First-principles data

- NiIrCuSn (F-43m, No. 216): DFT-r2SCAN absorption cross section per unit volume of a small sphere in water from 400 to 700 nm 21 μm²/μm³, absorption cross section per unit volume of a small sphere in water from 700 to 1350 nm 6.7 μm²/μm³
- Sc₂Rh₆P (Fm-3m, No. 225): DFT-r2SCAN absorption cross section per unit volume of a small sphere in water from 400 to 700 nm 12 μm²/μm³, absorption cross section per unit volume of a small sphere in water from 700 to 1350 nm 4.7 μm²/μm³
- Hf₂W₃Si₄ (P2₁/c, No. 14): DFT-r2SCAN absorption cross section per unit volume of a small sphere in water from 400 to 700 nm 15 μm²/μm³, absorption cross section per unit volume of a small sphere in water from 700 to 1350 nm 4.9 μm²/μm³
- La₆PSe₂S₃ (C2/m, No. 12): r²SCAN+rVV10 absorption cross section per unit volume of a small sphere in water from 400 to 700 nm 23 μm²/μm³, absorption cross section per unit volume of a small sphere in water from 700 to 1350 nm 26 μm²/μm³
- La₂PtAuAl₆ (P4mm, No. 99): DFT-r2SCAN absorption cross section per unit volume of a small sphere in water from 400 to 700 nm 15 μm²/μm³, absorption cross section per unit volume of a small sphere in water from 700 to 1350 nm 4.8 μm²/μm³
- LaCuZn2Al (Imm2): DFT-r2SCAN absorption cross section per unit volume of a small sphere in water from 400 to 700 nm 21 μm²/μm³, absorption cross section per unit volume of a small sphere in water from 700 to 1350 nm 6.3 μm²/μm³
- BaPt₄Bi₁₂ (Im-3, No. 204): r²SCAN+rVV10 absorption cross section per unit volume of a small sphere in water from 400 to 700 nm 15 μm²/μm³, absorption cross section per unit volume of a small sphere in water from 700 to 1350 nm 4.3 μm²/μm³
- BaIn6Bi4 (P-6m2): r²SCAN+rVV10 absorption cross section per unit volume of a small sphere in water from 400 to 700 nm 9.8 μm²/μm³, absorption cross section per unit volume of a small sphere in water from 700 to 1350 nm 3.7 μm²/μm³
- TiAg3Zn12 (P4/mmm): DFT-r2SCAN absorption cross section per unit volume of a small sphere in water from 400 to 700 nm 11 μm²/μm³, absorption cross section per unit volume of a small sphere in water from 700 to 1350 nm 2.8 μm²/μm³
- MgSnSb (Cm, No. 8): r²SCAN+rVV10 absorption cross section per unit volume of a small sphere in water from 400 to 700 nm 6.6 μm²/μm³, absorption cross section per unit volume of a small sphere in water from 700 to 1350 nm 2.5 μm²/μm³
- Y₃IrPtAl₂Sn₂ (Amm2, No. 38): DFT-r2SCAN absorption cross section per unit volume of a small sphere in water from 400 to 700 nm 14 μm²/μm³, absorption cross section per unit volume of a small sphere in water from 700 to 1350 nm 5.9 μm²/μm³
- Ca₂Pd₃Bi (R-3m, No. 166): DFT-r2SCAN absorption cross section per unit volume of a small sphere in water from 400 to 700 nm 28 μm²/μm³, absorption cross section per unit volume of a small sphere in water from 700 to 1350 nm 6.0 μm²/μm³